Simulation summary

According to DFT-r2SCAN, FeCoGe₂ (P-3m1, #164) has a volume of 14.3 Å³ per atom. According to r2SCAN+U, the magnesium manganese molybdenum oxide MgMn<sub>2</sub>MoO<sub>6</sub> (R-3m, #166) has a volume of 11.0 Å³ per atom. According to DFT-r2SCAN, Co<sub>2</sub>Pd<sub>5</sub>PbSeS (I4mm, #107) has a volume of 15.6 Å³ per atom. At the DFT-r2SCAN level, the vanadium chromium silicide V<sub>2</sub>Cr<sub>3</sub>Si (P-1, #2) shows a volume of 12.5 Å³ per atom. According to DFT-r2SCAN, the zirconium iron phosphide ZrFeP (Pnma, #62) has a volume of 14.5 Å³ per atom. At the DFT-r2SCAN level, the titanium ruthenium oxide Ti<sub>2</sub>RuO (Cmcm, #63) shows a volume of 12.8 Å³ per atom. According to r2SCAN+rVV10, NbCuAu3As3 (C2/m) has a volume of 17.4 Å³ per atom. According to DFT-r2SCAN, La7V8O24 (P1) has a volume of 11.9 Å³ per atom. At the DFT-r2SCAN level, intermetallic Sc<sub>4</sub>Mg<sub>3</sub>Ag<sub>3</sub> (P4mm, #99) shows a volume of 20.9 Å³ per atom. According to r2SCAN+rVV10, PtSi<sub>2</sub>As<sub>4</sub> (R-3, #148) has a volume of 20.8 Å³ per atom. According to DFT-r2SCAN, the cobalt aluminum sulfide Co<sub>2</sub>Al<sub>2</sub>S<sub>5</sub> (C2, #5) has a volume of 20.0 Å³ per atom. According to DFT-r2SCAN, the vanadium nickel carbide VNiC (Pmma, #51) has a volume of 9.5 Å³ per atom.